In<sub>3</sub>AlAs<sub>4</sub> in No. 156 was studied in AM05+SOC, where its calculated band gap equals 0.00 eV.
BaNi in P63/mmc was studied in DFT (PBEsol), where its calculated band gap equals 0.00 eV.
Within HSE12s, LiNbO3-type ZnGeO3 in R3c (+5.4% shear strain between [1-100] and [11-20]) is found to have a calculated band gap of 4.09 eV.
Within HSE06 hybrid DFT, Hf<sub>2</sub>TiRu<sub>3</sub>Fe<sub>3</sub>Sn<sub>3</sub> in No. 44 is found to have a calculated band gap of 1.20 eV.
Within DD-r²SCANH, K<sub>2</sub>AuCuSe<sub>2</sub> in No. 12 is found to have a calculated band gap of 2.90 eV.
Within HSE06 hybrid DFT, ZnSbTe in No. 31 is found to have a calculated band gap of 0.00 eV.
Within PBEsol+SOC, Pt<sub>7</sub>Ni<sub>2</sub> in No. 162 (at 5 GPa) is found to have a calculated band gap of 0.00 eV.
ZnHgS<sub>2</sub> in No. 31 (+1.5% (001) biaxial strain) was studied in M06-2X, where its calculated band gap equals 3.91 eV.
Within HSE06 hybrid DFT, Cr<sub>3</sub>MnAl<sub>2</sub> in No. 99 (lattice parameters set to Cr<sub>3</sub>MnGa<sub>2</sub> values) is found to have a calculated band gap of 0.00 eV.
Within PBEsol+DMFT, Co<sub>2</sub>WSi<sub>2</sub> in No. 69 is found to have a calculated band gap of 0.00 eV.
Within SOGGA11, CsRbOsO<sub>2</sub>F<sub>4</sub> in No. 8 (+1.5% (001) biaxial strain) is found to have a calculated band gap of 1.46 eV.
Zr<sub>2</sub>HfNbSe<sub>8</sub> in No. 12 (-1% (100) biaxial strain) was studied in rVV10, where its calculated band gap equals 0.00 eV.
Within HSE06 hybrid DFT, Sc<sub>3</sub>InN<sub>4</sub> in No. 139 (+2% uniaxial strain parallel to [001]) is found to have a calculated band gap of 1.58 eV.
Ga2Al2As3Sb in C2 was studied in DD-r²SCANH, where its calculated band gap equals 1.64 eV.
YCuOS in P4/nmm (at 5 GPa) was studied in DD-RSH-CAM, where its calculated band gap equals 3.63 eV.
LaCoNiAs2 in I-4m2 was studied in rMS-RPBEl (remark: doubtful: it relaxed to a cell whose proportions differ from the given one's by over 8%), where its calculated band gap equals 0.00 eV.